First-principles data

| formula | system | functional | remark | result |
|---|---|---|---|---|
| OH-terminated m-ZrO₂(1̄11) (4.5 bridging OH nm⁻²) | surface Zr atom (bonded to 6 O, and to O of the adsorbate; 1.7 Å below the adsorbate-free surface's top heavy atom) beside intact adsorbed acetone, adsorbate coverage of 0.75 per nm² | r2SCAN ΔSCF on r2SCAN+rVV10 geometries | its lab check passed, but had no case like this; a bond of the surface opens; less sure for a transition metal in a compound | core-level Zr 3d5/2 binding-energy shift (relative to the substrate's own line) -0.13 eV; initial-state part of the Zr 3d5/2 shift (relative to the substrate's own line) -0.22 eV; final-state (screening) part of the Zr 3d5/2 shift (relative to the substrate's own line) 0.09 eV |
| Si0.5Ge0.5(100), with OH on each dimer's Si and H on its Ge, on alternate sides of the row | Zr atom (in C8H25N4Zr; bonded to 4 N, and to O of the surface) of reacted Zr(NMe2)4 (turned into C8H25N4Zr (with H from the slab, on O)), coverage 0.82 per nm² | PBEsol ΔSCF on r2SCAN+rVV10 geometries | not checked against measurements; one random arrangement of the alloy; other products may be lower; less sure, as electrons probably drifted into a level that the hole pulls down; less sure for a transition metal in a compound | core-level Zr 3d5/2 binding-energy shift (relative to Zr bonded to 4 N in gaseous Zr(NMe2)4) -0.35 eV |
| AlN(101̄0) with one OH on each surface Al atom and one H on each surface N atom | Zr atom (bonded to 4 Cl, and to 2 O of the surface) of intact adsorbed ZrCl4, adsorbate coverage of 1.08 per nm² | r2SCAN ΔSCF on r2SCAN+rVV10 geometries | not checked against measurements; the surface is metastable, as it has a lower form; less sure for a transition metal in a compound | core-level Zr 3d5/2 binding-energy shift (relative to Zr bonded to 4 Cl in gaseous ZrCl4) -2.17 eV; initial-state part of the Zr 3d5/2 shift (relative to Zr bonded to 4 Cl in gaseous ZrCl4) -1.15 eV; final-state (screening) part of the Zr 3d5/2 shift (relative to Zr bonded to 4 Cl in gaseous ZrCl4) -1.02 eV |
| SiO₂(101) (α-cristobalite, single SiOH: 4.9 nm⁻²) | Zr atom (in a molecule with no bond to the surface; bonded to 4 N) of intact adsorbed Zr(NMe2)4, adsorbate coverage of 0.61 per nm² | PBEsol ΔSCF on r2SCAN+rVV10 geometries | not checked against measurements; at best metastable, as a reacted form is lower; less sure for a transition metal in a compound | core-level Zr 3d5/2 binding-energy shift (relative to Zr bonded to 4 N in gaseous Zr(NMe2)4) 0.78 eV |